ωB97M-V//ωB97X-D3(BJ) predicts that the gas-phase abstraction Rh(EtCp)(CO)2 + H → Rh(cyclo[C(CHCH3)CHCHCHCH])(CO)2 + H2 (remark: this method missed its lab check on transition metals' reaction enthalpies) has a 298 K reaction enthalpy of -61.7 kJ mol⁻¹, a Gibbs free energy of reaction at 100 °C and 1 bar of -71.4 kJ mol⁻¹, a Gibbs free energy of reaction at 200 °C and 1 bar of -74.0 kJ mol⁻¹, a Gibbs free energy of reaction at 300 °C and 1 bar of -76.7 kJ mol⁻¹ and a Gibbs free energy of reaction at 400 °C and 1 bar of -79.5 kJ mol⁻¹.
PBE0-D3(BJ)//ωB97X-D3(BJ) predicts that the reaction of MoCl$_{2}$F$_{2}$ with HF to form MoClF$_{3}$ and HCl in the gas phase (remark: the same calculation in ωB97M-V missed its lab check on transition metals' reaction enthalpies) has a 298 K reaction enthalpy of 17.7 kJ mol⁻¹.
PW6B95-D3(BJ)//ωB97X-D3(BJ) predicts that the gas-phase oxygen atom transfer reaction Pt(CH$_{2}$CHCH$_{2}$)$_{2}$ + N$_{2}$O → PtO(CH$_{2}$CHCH$_{2}$)$_{2}$ + N$_{2}$ (remark: the same calculation in ωB97M-V missed its lab check on transition metals' reaction enthalpies; a species has a lower, rearranged form) has a 298 K reaction enthalpy of 19.6 kJ mol⁻¹.
CCSD(T)//ωB97X-D3(BJ) gives the reaction of HfF$_{4}$ with CH$_{3}$CH$_{2}$OH to form Hf(CH$_{3}$CH$_{2}$O)F$_{3}$ and HF in the gas phase (remark: the same calculation in ωB97M-V missed its lab check on transition metals' reaction enthalpies) a 298 K reaction enthalpy of 22.3 kJ mol⁻¹.
ωB97M-V//ωB97X-D3(BJ) predicts that the reaction of ZrCl$_{3}$F with HF to form ZrCl$_{2}$F$_{2}$ and HCl in the gas phase (remark: this method missed its lab check on transition metals' reaction enthalpies) has a 298 K reaction enthalpy of -25.8 kJ mol⁻¹, a Gibbs free energy of reaction at 100 °C and 1 bar of -28.5 kJ mol⁻¹, a Gibbs free energy of reaction at 200 °C and 1 bar of -29.4 kJ mol⁻¹, a Gibbs free energy of reaction at 300 °C and 1 bar of -30.2 kJ mol⁻¹ and a Gibbs free energy of reaction at 400 °C and 1 bar of -31.1 kJ mol⁻¹.
PW6B95-D3(BJ)//ωB97X-D3(BJ) gives the gas-phase ligand exchange RuOF4 + Zn(C2H5)2 → RuO(C2H5)F3 + Zn(C2H5)F (remark: not checked against measurements) a 298 K reaction enthalpy of -184.5 kJ mol⁻¹.
r2SCAN-D4//ωB97X-D3(BJ) gives the gas-phase reaction RuCp2 + Si(OCH3)(OSiH3)3 → Ru(CH3O)Cp + Si(OSiH3)3(cyclo[CHCHCHCHCH]) (second reactant: a molecular model of a methoxy group; surface modeled: silica) (remark: not checked against measurements) a 298 K reaction enthalpy of 324.2 kJ mol⁻¹.
r2SCAN-D4//ωB97X-D3(BJ) gives the gas-phase abstraction Rh(MeCp)(chd) + NH2 → Rh(cyclo[C(CH2)CHCHCHCH])(chd) + NH3 (chd: 1,3-cyclohexadiene) (remark: the same calculation in ωB97M-V missed its lab check on transition metals' reaction enthalpies) a 298 K reaction enthalpy of -70.2 kJ mol⁻¹.